First-principles data

Mg on Si's site next to N on C's site in 4H-SiC (space group P63mc) (4H polytype, charge 0, spin 1/2, on the hexagonal site of C and the quasi-cubic site of Si, about C1 symmetry, nucleus: C with 4 Si at 1.88 to 1.90 Å, 2.88 Å from the atom with the most spin, the higher in isotropic coupling's size of 2 such) was studied in DD-PBE0 on HSE06 geometries, where its isotropic ¹³C hyperfine coupling constant equals 11.3 MHz, its axial component b of the carbon-13 hyperfine tensor (A∥ = a + 2b) equals 6.85 MHz and its spin density integrated over the atom's Voronoi cell equals 0.061 electrons. A substitutional Hg dopant (Hg_C) in cubic diamond (carbon) (charge -1, spin 1/2, about C3v symmetry, nucleus: C with 4 C at 1.52 to 1.54 Å, 3.67 Å from the atom with the most spin, mean of 3 alike) was studied in PBEsol on HSE06 geometries (remark: a mean over unlike nuclei or directions), where its isotropic ¹³C hyperfine coupling constant equals 5.98 MHz, its axial component b of the carbon-13 hyperfine tensor (A∥ = a + 2b) equals 1.15 MHz and its spin density integrated over the atom's Voronoi cell equals 0.008 electrons.